Crystal	Symmetry	Functional	Result
orthorhombic bismuth gallium oxide (BiGaO$_{3}$)	Pmc2$_{1}$, No. 26	r2SCAN	electron effective mass along a 0.38 m_e; effective mass of electrons along the crystallographic c axis 0.48 m_e; electron effective mass along b 0.49 m_e
orthorhombic potassium copper niobium selenide (K$_{2}$CuNbSe$_{4}$)	Fddd, No. 70	r2SCAN+rVV10	electron effective mass along a 0.94 m_e; electron effective mass along b 1.4 m_e; effective mass of electrons along the crystallographic c axis 12 m_e
CsBaSiO3(OH)	P21	r2SCAN	electron effective mass along b 0.49 m_e; m$_{e}$* along [10$\bar{1}$] 0.49 m_e; electron effective mass along an axis tilted 6 degrees from [101] 0.56 m_e
Zr2RuPtBi2	I-42d	r2SCAN	conduction-band effective mass parallel to the ab plane 0.28 m_e; effective mass of electrons along the crystallographic c axis 0.26 m_e
trigonal SrRuTeO$_{6}$	P312, No. 149	r2SCAN	conduction-band effective mass parallel to the ab plane 17 m_e
triclinic C$_{11}$H$_{23}$FeN$_{2}$SSi$_{2}$	P$\bar{1}$, No. 2	r2SCAN+rVV10	electron effective mass along an axis tilted 4 degrees from [110] 37 m_e
rhombohedral Ag$_{3}$AsO$_{4}$	R3c, No. 161	r2SCAN	conduction-band effective mass parallel to the ab plane 0.49 m_e; effective mass of electrons along the crystallographic c axis 0.35 m_e
monoclinic C$_{11}$H$_{11}$F$_{3}$O$_{4}$	C2, No. 5	r2SCAN+rVV10	electron effective mass along b 1.6 m_e; electron effective mass along a 4.9 m_e
monoclinic rubidium potassium rhenium oxide (Rb$_{3}$K$_{2}$ReO$_{6}$)	C2/m, No. 12	r2SCAN	electron effective mass along an axis tilted 6 degrees from [101] 1.3 m_e; electron effective mass along an axis tilted 6 degrees from [10$\bar{1}$] 1.7 m_e; electron effective mass along b 1.9 m_e
tetragonal Sr$_{2}$FeScAsO$_{3}$	P4/nmm, No. 129	r2SCAN	conduction-band effective mass parallel to the ab plane 0.97 m_e
Na2TlInSe4	I-4	r2SCAN+rVV10	conduction-band effective mass parallel to the ab plane 0.27 m_e; effective mass of electrons along the crystallographic c axis 0.26 m_e
tetragonal rubidium lithium zinc telluride (RbLiZnTe$_{2}$)	I$\bar{4}$m2, No. 119	r2SCAN+rVV10	conduction-band effective mass parallel to the ab plane 0.20 m_e; effective mass of electrons along the crystallographic c axis 0.25 m_e
triclinic lanthanum iron gallium oxide (La$_{4}$FeGa$_{3}$O$_{12}$)	P$\bar{1}$, No. 2	r2SCAN+U	conduction-band effective mass at 2° from the c axis 25 m_e; electron effective mass along an axis tilted 2 degrees from [110] 30 m_e; m$_{e}$* along [1$\bar{1}$0] 40 m_e
trigonal yttrium silver selenide (YAg$_{3}$Se$_{3}$)	P$\bar{3}$1m, No. 162	r2SCAN	conduction-band effective mass parallel to the ab plane 0.19 m_e; effective mass of electrons along the crystallographic c axis 0.13 m_e
tetragonal rubidium erbium telluride (RbErTe$_{4}$)	P4/nbm, No. 125	r2SCAN+rVV10	conduction-band effective mass parallel to the ab plane 0.43 m_e; effective mass of electrons along the crystallographic c axis 5.7 m_e
Fe3Br8	C2/m	r2SCAN+U+rVV10	electron effective mass along an axis tilted 16 degrees from [101] 14 m_e; electron effective mass along b 16 m_e
RhTeCl	C2/m	r2SCAN+rVV10	electron effective mass along b 0.45 m_e; m$_{e}$* at 6° from the ab-plane normal 0.46 m_e; electron effective mass in a direction tilted 6 degrees from the a axis 0.82 m_e
orthorhombic LiMnGeO$_{4}$	Imma, No. 74	r2SCAN+U	electron effective mass along b 1.3 m_e; electron effective mass along a 2.7 m_e; effective mass of electrons along the crystallographic c axis 5.2 m_e
monoclinic sodium mercury actinium fluoride (NaHg$_{2}$AcF$_{8}$)	P2/m, No. 10	r2SCAN	electron effective mass in a direction tilted 15 degrees from the a axis 0.62 m_e; conduction-band effective mass normal to that direction 0.54 m_e
monoclinic potassium lithium cerium oxide (K$_{2}$Li$_{2}$CeO$_{4}$)	C2/m, No. 12	r2SCAN	electron effective mass along b 10 m_e
monoclinic C$_{7}$H$_{4}$BrN	P2$_{1}$/c, No. 14	r2SCAN+rVV10	electron effective mass along an axis tilted 8 degrees from [10$\bar{1}$] 2.3 m_e; effective electron mass at 21° to the a* axis 5.2 m_e; electron effective mass along b 6.4 m_e
YAt2Br	C2/m	r2SCAN+rVV10	electron effective mass in a direction tilted 9 degrees from the a axis 0.86 m_e; electron effective mass along b 1.1 m_e; m$_{e}$* at 9° from the ab-plane normal 1.9 m_e
trigonal cesium thallium tungsten chloride (CsTlWCl$_{6}$)	P312, No. 149	r2SCAN+U+rVV10	conduction-band effective mass parallel to the ab plane 8.4 m_e
tetragonal Cs$_{2}$AtBr$_{7}$	I4/mmm, No. 139	r2SCAN+rVV10	conduction-band effective mass parallel to the ab plane 1.8 m_e; effective mass of electrons along the crystallographic c axis 0.14 m_e